formula; case; theory; remark; IR intensity per cell with the field normal to the surface [km/mol]
α-cristobalite SiO2(101) surface with 4.9 single silanol groups per nm²; "band of the rock of CH3 bonded to Si (mixed with the antisymmetric Si-C stretch of CH3 bonded to Si; the 3rd highest in wavenumber of 3 such; 2 modes per cell) at the reacting site before the step O-SiMe3* + HfCl4 → O-HfCl3* + SiMe3Cl (earlier: SiMe3(NMe2) binds at O-H and loses NMe2 as HNMe2), simulation cell of 1.6 nm²"; DFT (PBEsol); "not checked against measurements; less sure, as it couples to atoms that were held"; 0.1